First-principles data

(11-20)-oriented rhombohedral Y2PtPdBi2 surface (space group R3m), t_film = 9.4 Å | PBEsol | surface energy γ: 1.18 J m-2
(110)-oriented body-centered cubic Ta surface, t_film = 9.3 Å | PBEsol | surface energy γ: 2.56 J m-2; vs experiment: Ta (Im-3m): mean surface energy 2.5 J/m² (solid at melting point)
Pb4CdTe5 (space group I4/m), (110) surface, 14.2 Å film | PET-OMAD-S (machine-learned potential) | surface energy γ: 0.30 J m-2
(11-20)-oriented α-GeTe surface, t_film = 10.4 Å | r2SCAN (remark: doubtful: it includes the strain energy of another functional's geometry) | surface energy γ: 0.30 J m-2
D023-ZrGa3 (space group I4/mmm), (100) surface, 8.0 Å film | PET-MAD-S 1.6 (machine-learned potential) | surface energy γ: 1.37 J m-2
(10-10)-oriented hexagonal HfN surface (space group P6_3/mmc), t_film = 8.1 Å | PBE (remark: doubtful: it includes the strain energy of another functional's geometry) | surface energy γ: 2.20 J m-2
(100)-oriented Mn2AlB2 MAB phase surface, t_film = 10.1 Å | PET-OMat-S (machine-learned potential) | surface energy γ: 3.01 J m-2
(010)-oriented monoclinic Pb5SnSe6 surface (space group C2/m), t_film = 19.3 Å | PBE+rVV10L (remark: doubtful: it includes the strain energy of another functional's geometry) | surface energy γ: 0.49 J m-2
(110)-oriented cubic V2WTi surface (space group Fm-3m), t_film = 8.7 Å | SevenNet-0 (machine-learned potential) | surface energy γ: 2.55 J m-2
(11-20)-oriented rhombohedral InGaTe2 surface (space group R-3m), t_film = 8.6 Å | PBE | surface energy γ: 0.21 J m-2
ZnSnSb2 (space group I-42d), (110) surface, 8.9 Å film | revPBE+D3(BJ) (remark: doubtful: it includes the strain energy of another functional's geometry) | surface energy γ: 0.71 J m-2
(001)-oriented monoclinic Pd2SiGe surface (space group P2_1), t_film = 10.7 Å | PET-OMat-S (machine-learned potential) | surface energy γ: 0.57 J m-2
(101)-oriented L10 NiPt surface (space group P4/mmm), t_film = 8.7 Å | r2SCAN (remark: doubtful: it includes the strain energy of another functional's geometry) | surface energy γ: 1.77 J m-2
Ta2NbC3 (space group I4/mmm), (001) surface, 6.7 Å film | PET-OMAD-S (machine-learned potential) | surface energy γ: 1.63 J m-2
CoAgIr (space group Imm2), (100) surface, 6.7 Å film | PBEsol | surface energy γ: 2.32 J m-2
hexagonal FeSe (space group P63/mmc), (11-20) surface, 3.8 Å film | PBE | surface energy γ: 0.22 J m-2
(100)-oriented tetragonal Ga2S2Te surface (space group I4_1md), t_film = 7.2 Å | PBE | surface energy γ: 0.35 J m-2
(010)-oriented monoclinic Te2GeO6 surface (space group P2_1/c), t_film = 10.3 Å | SevenNet-0 (machine-learned potential) | surface energy γ: 0.64 J m-2
(110)-oriented orthorhombic ScVGe4 surface (space group F222), t_film = 6.5 Å | PBEsol | surface energy γ: 1.39 J m-2
(110)-oriented NaCl-type InTe surface, t_film = 20.0 Å | RPBE (remark: doubtful: it includes the strain energy of another functional's geometry) | surface energy γ: 0.18 J m-2
MoRuSi (space group F-43m), (110) surface, 10.2 Å film | PBEsol | surface energy γ: 2.71 J m-2
(11-20)-oriented rhombohedral TlPb surface (space group R-3m), t_film = 6.9 Å | SevenNet-0 (machine-learned potential) | surface energy γ: 0.17 J m-2
(100)-oriented tetragonal Mg3H2Cl4 surface (space group I4/mmm), t_film = 14.6 Å | PBE+D3 (remark: doubtful: it includes the strain energy of another functional's geometry) | surface energy γ: 0.31 J m-2
Ga2NP (space group R3m), (11-20) surface, 7.0 Å film | SevenNet-l3i5 (machine-learned potential) | surface energy γ: 0.35 J m-2
(10-10)-oriented hexagonal InSn surface (space group P6_3/mmc), t_film = 8.0 Å | revPBE (remark: doubtful: it includes the strain energy of another functional's geometry) | surface energy γ: 0.27 J m-2
hcp Y (space group P63/mmc), (10-10) surface, 15.6 Å film | CHGNet 0.3.0 (machine-learned potential) | surface energy γ: 0.65 J m-2
(100)-oriented monoclinic CoNiSi2 surface (space group P2_1), t_film = 4.5 Å | MACE-MPA-0 (machine-learned potential) | surface energy γ: 1.38 J m-2
(001)-oriented monoclinic CoPt surface (space group P2/m), t_film = 12.9 Å | MEAM (force field) | surface energy γ: 1.97 J m-2
(11-20)-oriented trigonal Cd3S2Se surface (space group P-3m1), t_film = 7.7 Å | r2SCAN+D4 (remark: doubtful: it includes the strain energy of another functional's geometry) | surface energy γ: 0.76 J m-2
(100)-oriented orthorhombic TiCrSi2 surface (space group Imm2), t_film = 4.4 Å | MACE-MPA-0 (machine-learned potential) | surface energy γ: 1.89 J m-2
(100)-oriented monoclinic Mg5ZnO6 surface (space group C2/m), t_film = 6.4 Å | LDA (remark: doubtful: it includes the strain energy of another functional's geometry) | surface energy γ: 1.24 J m-2
HfTi2N3 (space group P-3m1), (10-10) surface, 7.9 Å film | MACE-MPA-0 (machine-learned potential) | surface energy γ: 2.53 J m-2